Simulation summary

## YRbTe2 (space group P63/mmc)
HSE06 with spin-orbit coupling where it matters, at 300 K results
density-of-states mass of the electrons in HSE06: 1.32 mₑ

## ZnGe4Te5 (space group P3m1), (01-14) surface
r²SCAN results
surface energy: 0.26 J/m²

## hafnium diphosphate (space group P21/c)
HSEsol results
calculated least direct gap: 7.33 eV
calculated band gap with spin-orbit coupling: 7.27 eV
density: 4.13 g/cm³
energy above competing phases: 22 meV/atom
lab value: HfP2O7 (Pa-3): density 4.278 g/cm³ (X-ray)

## In3SnO6 (space group C2), no spin
r²SCAN+rVV10 results
volume: 13.3 Å³ per atom

## Mn3NbO8 (space group P2), wavelength: 193
HSE06 with independent particles results
absorption coefficient at 193 nm on HSE06's bands: 111.35 per μm
electronic permittivity by independent particles on HSE06's bands: 6.20

## LaP3N6 (space group Pbca)
r²SCAN results
density: 3.94 g/cm³
energy above competing phases: -24 meV/atom
cohesive energy: 5.23 eV/atom

## CoAlB2O6 (space group P2/c)
r²SCAN results
electronic permittivity by r2SCAN: 4.62

## CsWO3 (space group Pm-3m)
r²SCAN results
volume: 13.3 Å³ per atom

## RhSCl (space group P-3m1)
HSE06 with spin-orbit coupling where it matters, at 300 K results
density-of-states mass of the holes in HSE06: 1.57 mₑ

## PdCuO2 (space group Pmmm), temperature: 300
r²SCAN+U results
remark: without scattering by electrons or spins
lattice thermal conductivity in its best direction at 300 K by the Boltzmann equation in r2SCAN+U: 70.79 W/(m K)
mean lattice thermal conductivity with one isotope of each element at 300 K by the Boltzmann equation in r2SCAN+U: 53.05 W/(m K)
lattice thermal conductivity along a at 300 K by the Boltzmann equation in r2SCAN+U: 42.20 W/(m K)
lattice thermal conductivity along b at 300 K by the Boltzmann equation in r2SCAN+U: 70.79 W/(m K)
lattice thermal conductivity along c at 300 K by the Boltzmann equation in r2SCAN+U: 35.78 W/(m K)

## L12 PtCo3
r²SCAN results
largest atomic moment: 2.12 μB
magnetisation: 1.52 T
size of the spin polarisation at Fermi level: 67 %
lead of parallel spins over the best other order: 165 meV per magnetic atom
lab value: PtCo3 (phase not stated): saturation magnetisation 1.382 T

## PdLiH3 (space group Pm-3m)
r²SCAN results
bulk modulus: 93 GPa

## Pb3Sb4O9(3-1-21) surface (space group R3)
r²SCAN results
remark: perhaps lowered by a distortion
surface energy: 0.26 J/m²

## La4Ni5Cu2 (space group P2/m)
r²SCAN results
magnetic moment: 0.00 μB per atom

## AgMgP (space group F-43m)
r²SCAN results
formation energy: -0.41 eV per atom

## PtPbSe3 (space group R-3)
r²SCAN+rVV10 results
lattice thermal conductivity along a at 300 K by the Boltzmann equation in r2SCAN: 2.71 W/(m K)
lattice thermal conductivity along b at 300 K by the Boltzmann equation in r2SCAN: 2.71 W/(m K)
lattice thermal conductivity along c at 300 K by the Boltzmann equation in r2SCAN: 1.21 W/(m K)
free path beyond which half of the heat is carried at 300 K by the Boltzmann equation in r2SCAN: 42.5 nm
mean lattice thermal conductivity with one isotope of each element at 300 K by the Boltzmann equation in r2SCAN: 2.23 W/(m K)
share of the heat-carrying phonons' scattering that is by four-phonon collisions at 300 K by the Boltzmann equation in r2SCAN: 7.0 %

## Th2BiTe3(211) surface (space group P-4m2)
r²SCAN+rVV10 results
surface energy: 0.60 J/m²

## AgCu2Cd2V3O12 (space group I41/a)
r²SCAN results
formation energy: -1.76 eV per atom

## LiCl (space group P63mc), (21-30) surface
r²SCAN results
surface energy: 0.27 J/m²

## 3C-aluminium nitride, temperature: 300
r²SCAN results
lattice thermal conductivity along c at 300 K by the Boltzmann equation in r2SCAN: 312.86 W/(m K)
lab value: AlN (P63mc): thermal conductivity 170 W/(m K) (packaging ceramic)

## Al3Be17Co4 (space group P-43m)
r²SCAN results
bulk modulus: 159 GPa

## bismuth pyrotitanate (space group Cc)
r²SCAN results
volume: 13.0 Å³ per atom

## KTl3Te2SeS (space group P21), temperature: 300, bands: hse06, carriers: electrons, doping: 19
strained cells' levels (r²SCAN, without spin-orbit coupling) results
electrons' deformation potential: 0.7 eV

## MgNa2Si (space group F-43m)
strained cells' stresses (r²SCAN+rVV10) results
longitudinal modulus, as AMSET was given it: 68 GPa